Computed values

Task: estimate the HSE result for Pt on Si's site in diamond cubic Si (Fd-3m) (charge -1, spin 1/2, about C1 symmetry, nucleus: Si with 4 Si at 2.35 to 2.38 Å, 3.76 Å from the atom with the most spin) (remark: not the lowest state that a search found; the ground state is unsure; rough, as it's sensitive to the k-mesh; the isotropic part lacks core polarization).
Answer: ²⁹Si isotropic hyperfine coupling constant -28.6 MHz and axial component b of the ²⁹Si hyperfine tensor (A∥ = a + 2b) -3.17 MHz